Crystal & Symmetry & Theory & Remark & Energy relative to the R3 order [meV/atom] \\
\hline
ordered Ga$_{0.5}$Al$_{1.5}$O$_3$ & #148 & SCAN & doubtful: it includes the strain energy of another functional's geometry & 3.183 \\